Computed values

When CuPbBi2 (P4/mmm) is calculated with LDA, the average DOS within approximately ±0.2 eV of the Fermi level is 0.455 states/eV per atom and the mean carrier speed at the Fermi energy is 9.750 10⁵ m/s.

We ran GW (G₀W₀@PBE) on PbHgTe2 (P3m1) and found that its calculated direct band gap is 0.758 eV.

We ran SevenNet-0 (machine-learned potential) on HfZrGe2O8 (P-4m2) (remark: without LO-TO splitting) and found that its ω_max(Γ) is 695 cm^-1.

When ScAlN2 (R-3m) (at 12 GPa) is calculated with PBEsol, the lattice parameter a is 2.983 Å, the length of lattice vector c is 14.45 Å, the density is 4.471 g/cc, the avg. NN distance rNN is 2.076 Å and the Al-site bond length averaged over the 6 nearest neighbours is 2.049 Å.

We ran PET-OMAD-S (machine-learned potential) on GaAlSb2 (P3m1) and found that its Voigt–Reuss–Hill shear modulus is 26.31 GPa, its polycrystalline Young's modulus (Hill) is 66.89 GPa, its c11 is 85.12 GPa, its c12 is 33.35 GPa, its c13 is 25.08 GPa and its c33 is 101.2 GPa.

We ran PBE on Li4Cu2GeSb (P-4m2) and found that its lattice parameter a is 4.322 Å, its length of lattice vector c is 6.230 Å, its density is 4.982 g/cc, its avg. NN distance rNN is 2.626 Å, its minimum first-shell distance around Ge is 2.586 Å and its maximum first-shell Ge–neighbour separation r_max is 2.591 Å.

When calcite-type ZnCO3 (+1.6% biaxial (0001) strain at constant perpendicular cell length) is calculated with PBEsol, the hole conductivity effective mass (directional harmonic mean) is 1.695 m_e, the strain energy per atom is 5.354 meV atom⁻¹ and the mean in-plane stress σ∥ (positive = tensile) is 5.498 GPa.

We ran HSE06@PBE on a 2D form of PbSnCl4 (uniaxial ε = +1% along the shortest lattice translation) and found that its conduction band minimum below the vacuum level is 4.11 eV.

When Sr3HfTiO7 (I4mm) is calculated with r2SCAN, the conduction-band effective mass is 0.72 m_e.

We ran optB86b-vdW on LiAgS2 (Pnnm) (remark: doubtful: it includes the strain energy of another functional's geometry) and found that its ΔHf is -0.51 eV atom⁻¹.

We ran optB88-vdW on AuCuSn2 (P-3m1) (-1.5% axial strain in the [0001] direction) and found that its atomic volume is 21.6 Å³ per atom.

When CuAu-ordered Ga2AsSb (+3% axial strain in the [001] direction) is calculated with LDA, the atomic volume is 25.2 Å³ per atom.